Cl:Si(001)-2×1, reaction AsH3(g) + Cl* → AsH2* + HCl(g) (exchange with a surface group; the two bonds swap partners) at a surface Si atom, 2.36 nm² cell by RPBE//r2SCAN+rVV10 (remark: not checked against measurements) => E(TS) − E(adsorbed reactants) 1.87 eV, barrier height measured from the separated reactants 1.96 eV, transition-state energy relative to the adsorbed products 0.54 eV
F-covered α-cristobalite SiO2(101), 4.9 F per nm², ligand transfer F* + AlCl(CH3)2 → CH3* + AlFCl(CH3), which hands CH3 to a top Si atom (originally bonded to 3 O and 1 F), 1.63 nm² cell by rev-vdW-DF2//r2SCAN+rVV10 (remark: r2SCAN+rVV10 missed its lab check on barriers; a higher saddle may lie on the way) => forward activation barrier starting from the adsorbed reactant 0.82 eV, ETS − E_separated reactants 0.37 eV, Ea,rev (from an intermediate) 1.56 eV, overall activation barrier including product desorption (maximum energy increase from any state to a subsequent one) 0.82 eV